Simulation summary

SnCs2Br6 [P-3m1, No. 164]
functional: r²SCAN+rVV10
cell volume per atom: 34.8 Å^3/atom